With HSEsol, we obtain for TiPdAu (I4mm) (-1% biaxial strain in the (110) plane) a computed bandgap of 0.00 eV.

With DFT (r2SCAN), we obtain for AuZn₅ (P-62m) a formation energy of -0.11 eV per atom.